Simulation summary

Formula  Symmetry  System  Functional  Remark  Result
interstitial Pd in amorphous HfO2  -  charge +1, mean over cells' lowest sites  DFT (r2SCAN)  a learned potential made the glass  net atomic charge of Pd from Bader analysis 0.54 e; net magnetic moment (spin) 1 μB
the aqueous cleavage of the Ti-O bond of Ti(OH)3-OTi(OH)3 (a cluster model of TiO2) by two HF  -  3 further explicit waters, etchant at 1 mol/L, its parts already together, a path on which the metal first binds the new group  PBE0-D3(BJ)/SMD//B3LYP-D4  this method missed its lab check; the change with temperature is unreliable; the metal has fewer neighbors than in many solids, so may react far more easily than its film; the metal may hold too few waters; ωB97M-V's barriers on metals are below measured ones; forms with a further bridge, which can be much lower, were left out  log10 of the Eyring rate constant per bond (s⁻¹) at 80 °C and 1 M preassociated etchant 5.7
non-crystalline In–Ga–Zn oxide with [In]:[Ga]:[Zn] = 2:1:3  -  H atom (neighbours Zn at 1.74 Å (which has 2 O), Zn at 1.79 Å (3 O), Zn at 2.09 Å (4 O), Zn at 2.17 Å (4 O); nearest O at 2.51 and 2.59 Å) at an O vacancy holding one H (charge -1; as H on metal; the missing O was bonded to 1 In and 2 Zn; nearest metals Zn at 1.2 Å, In at 1.8 Å, Zn at 2.0 Å, Zn at 3.2 Å and Zn at 3.3 Å)  DFT (r2SCAN)  such values missed their lab check, which had only other elements; a learned potential made the glass; it may ionize in a larger cell; metals trap two of the electrons, and in HSE06 such forms are almost never as stable as charge +1  ²H C_Q -0.034 MHz; electric-field-gradient (EFG) asymmetry η 0.60
gaseous Ge(Me-amd)2  -  name: bis(N,N'-dimethylacetamidinato)germanium  G0W0@ωB97X-D3(BJ)//ωB97X-D3(BJ)  not checked against measurements  BE of occupied level 18 (levels counted from the highest, degeneracies grouped) 20.9 eV; BE of occupied level 19 (levels counted from the highest, degeneracies grouped) 22.7 eV; BE of occupied level 20 (levels counted from the highest, degeneracies grouped) 23.5 eV; BE of occupied level 21 (levels counted from the highest, degeneracies grouped) 26.2 eV; BE of occupied level 22 (levels counted from the highest, degeneracies grouped) 28.8 eV
slab of GaN(10-10) with one OH adsorbed at each top-layer Ga site and one H at each top-layer N site  -  etch step *NH + HF(g) → F (on 1 Ga) + *NH-H (HF splitting its H-F bond), 0.99 nm² cell  r²SCAN+rVV10  charges from the smooth valence density  sum of the Bader charges of the atoms from the gas phase at the TS -0.18 e; combined Bader charge of the atoms originally in the gas phase, with the products still adsorbed -0.27 e
alpha-quartz GeO2  P3121, no. 152  silicon on the germanium site adjacent to fluorine on the oxygen site, charge +1, atom: Si with 1 F at 1.59 Å and 3 O at 1.62 Å, part of the defect  r²SCAN ΔSCF  such values missed their lab check; the frozen core may make Si's shifts 10 to 20% too large  Si 2p XPS chemical shift vs. Si on the Ge site (q = 0) 0.78 eV; initial-state contribution to the Si 2p core-level shift relative to substitutional Si on the Ge site in charge state 0 0.59 eV; Si 2p XPS shift due to final-state effects (referenced to silicon substituting for germanium in the 0 charge state) 0.19 eV
gaseous SeH(NiPr2)  -  name: (diisopropylamido)hydridoselenium  binary-encounter-Bethe (BEB) theory on G0W0 levels//ωB97X-D3(BJ)  not checked against measurements  energy of the electron-impact ionisation cross-section maximum 70 eV
wurtzite AlN  P63mc  Mg on Al's site next to interstitial H, net spin 0 μB at charge 0 and 1 μB at charge -1, in a metastable form at charge -1  hybrid DFT (HSE06)  one charge is never the lowest (negative U); such values missed their lab check  reorganization energy in charge state 0, from the optimized geometry of charge state -1 3.77 eV
cadmium-doped γ-InSe, R3m, with Cd substituting for 6.25% of the In atoms (1.1×10²¹ /cm³)  -  bulk layered crystal, periodic array of neutral dopants, site beside 3 Se and 1 In (in its layer's lower half, along z), at the undoped r2SCAN+rVV10 lattice, site symmetry 3m, no spin-orbit coupling  r²SCAN on r²SCAN+rVV10 geometries  the same calculation in HSE06 missed its lab check; another form is close in energy, and other methods may prefer it  calculated carrier-induced bandgap shift at matched hole density (undoped host, uniform neutralising background) 0.034 eV; absorption-edge blueshift for the pristine host with as many holes and a uniform compensating background 0.919 eV; optical effective mass for the same hole doping modelled by a uniform neutralising background instead of dopants 0.675 m0; unscreened plasma energy of the undoped host at the same hole concentration with a jellium background 1.47 eV
single Co atom adsorbed at the B step edge (triangular microfacet) of Ir(111)  -  -  transition-state theory on RPBE with r²SCAN+rVV10's prefactor  the same calculation in r2SCAN+rVV10 missed its lab check on barriers; the prefactor is assumed, and may be tenfold off  kex,down per path (T = 25 °C) 0.46 s⁻¹; kex,down per path (T = 100 °C) 160 s⁻¹; kex,down per path (T = 250 °C) 130000 s⁻¹; kex,down per path (T = 400 °C) 5.3e+06 s⁻¹
clean Pt(111) surface  -  adsorbed product of the step NH2* → NH* + H* (earlier: NH2 is adsorbed alone), coverage 0.94 per nm²  r²SCAN on r²SCAN+rVV10 geometries  the program warned about the relaxation's electronic state; the product may have lower forms  work function with the adsorbate present 5.34 eV
gas-phase oxidative addition Rh(EtCp)(CO) + PH3 → RhH(EtCp)(PH2)(CO)  -  -  ωB97X-D3(BJ)  -  Hirshfeld charge of Rh in the first reactant 0.21 e; length of the phosphorus–hydrogen bond that reacts in the second reactant 1.42 Å; P–H Mayer bond order in the second reactant (reacting bond) 0.98; Hirshfeld charge on P in the second reactant 0.02 e
reaction Ni(CH2CHCH2)2* → Ni(CH2CHCH2)* + CH2CHCH2* on Si-terminated NiSi2(111) precovered with 5.2 CH2CHCH2 per nm²  -  1.15 nm² cell  RPBE//rev-vdW-DF2  the layer has a lower arrangement that the search missed; the layer rearranges into a higher form than its reference, and a lower one may exist; the search may have missed a lower arrangement of the layer; it binds differently on the clean surface  transition-state destabilisation relative to the clean surface, both energies referenced to the gas (positive = less stable) 3.70 eV
surface reaction Al(CH3)2Cl* → Al(CH3)2* + Cl* over NiAl(110) (Al/Ni termination) at an acac coverage of 2.4 per nm²  -  1.64 nm² cell, acac: acetylacetonate  r²SCAN+rVV10//rev-vdW-DF2  the same calculation in rev-vdW-DF2 missed its lab check on clean surfaces' barriers; the saddle has no imaginary mode on a rigid slab  forward activation barrier from the adsorbed reactant 0.02 eV; transition-state energy relative to the gas-phase reactant -1.23 eV
amorphous In-Zn-O with In:Zn = 1:2  -  13 non-hydroxyl O atoms (those within 4 Å of the defect) at interstitial H (charge -1; as a hydroxyl; nearest metals Zn at 2.3 Å, Zn at 2.5 Å, In at 2.6 Å, In at 2.6 Å and In at 2.8 Å)  DFT (r2SCAN)  not checked against measurements; a learned potential made the glass; it may ionize in a larger cell; metals trap two of the electrons, and in HSE06 such forms are almost never as stable as charge +1; includes a lasting rearrangement of the glass; without the cell's charged background, about 0.2 eV higher per unit of positive charge  initial-state ⟨EB(defect) − EB(no defect)⟩ for the O 1s level of the same atoms 0.13 eV
zirconium carbide ZrC  Fm-3m, no. 225  indium diffusion via vacancies, on Zr's site, paired with a vacancy of Zr  DFT (r2SCAN)  not checked against measurements  solute–vacancy binding enthalpy at 0 K (positive when the pair is bound) 2.44 eV
clean Rh(111) surface  -  Cl atom (bonded to P, and to Rh of the surface) of intact adsorbed PCl3, coverage 1.01 per nm²  PBEsol ΔSCF on r²SCAN+rVV10 geometries  its lab check passed, but had no case like this; at best metastable, as a reacted form is lower  EB(Cl 2p3/2) (EF = 0, calibrated to one experimental line) 199.11 eV
amorphous In-Ga-Zn oxide (In:Ga:Zn = 2:1:1)  -  O vacancy with one H 2.3 Å away (charge 0; as H on metal; the missing O was bonded to 4 In; the metals nearest to the vacant site are In at 1.9 Å, In at 2.3 Å, In at 2.6 Å, In at 2.8 Å and In at 3.5 Å)  LAK on r²SCAN geometries  not checked against measurements; a learned potential made the glass; this form is never the stable one in HSE06  standard deviation of the full EPR spectrum due to In, Ga and H hyperfine splittings 338.3 mT; standard deviation of the complete electron paramagnetic resonance line shape from hyperfine coupling to all indium, gallium and hydrogen nuclei but the single largest contributor 25.4 mT; spin-density participation ratio normalised to a cell of about 170 atoms 0.039
monoclinic ZrO2  -  vanadium on the zirconium site, charge +2, spin 1/2, about C1 symmetry, nucleus: Zr with 7 O at 2.03 to 2.23 Å, 2.22 Å from the atom with the most spin  PBEsol on HSE06 geometries  not checked against measurements; a lower, rearranged state exists  ⁹¹Zr quadrupole coupling constant CQ -35.6 MHz
bare (101) surface of anatase TiO2  -  surface Ti atom (bonded to 5 O, and to Cl of the adsorbate; 0.8 Å below the adsorbate-free surface's top heavy atom; one of 2 alike) beside reacted SiHCl3 (split into Cl2HSi (on O and Ti) and Cl (on Ti)), coverage 0.86 per nm²  r²SCAN on r²SCAN+rVV10 geometries  other products may be lower  ground-state Bader charge of Ti 2.27 e; Ti Bader charge (core-hole state, incl. hole charge) 2.07 e
zircon-type ZrSiO4  -  lanthanum on the zirconium site, charge 0, spin 1/2, about C1 symmetry, nucleus: O with 1 Si at 1.66 Å and 2 Zr at 2.21 to 2.30 Å, 2.27 Å from the atom with the most spin  r²SCAN on HSE06 geometries  the defect's images may have set the spin's place  Voronoi spin population of the atom 0.326 electrons
wurtzite GaN with Zn on 25% of the cation sites and W on 8.33% of the cation sites  -  stress-free, one quasi-random Ga32Zn12W4N48 cell, lowest unconstrained path found for polarization reversal in 48 formula units  DFT (PBEsol)  not checked against measurements  transition-state energy for polarization switching, relative to the initial polar state 98.1 meV per formula unit
amorphous Ga-Zn-O with Ga:Zn = 1:1  -  O atom (bonded to 1 Ga and 2 Zn; 3.45 Å from the defect) at interstitial H (charge +1; as a hydroxyl; nearest metals Ga at 2.4 Å, Zn at 2.6 Å, Ga at 3.2 Å, Zn at 3.4 Å and Zn at 3.6 Å)  LAK on r²SCAN geometries  such values missed their lab check; a learned potential made the glass; includes a lasting rearrangement of the glass  C_Q (e²qQ/h) of ¹⁷O 4.00 MHz
the reaction CH3OH* → CH3O* + H* on Ru(0001) precovered with 1.3 cod per nm²  -  1.59 nm² cell, cod: 1,5-cyclooctadiene  RPBE//rev-vdW-DF2  the clean surface's cell may differ in width  transition-state destabilisation relative to the clean surface, both energies referenced to the gas (positive = less stable) 0.03 eV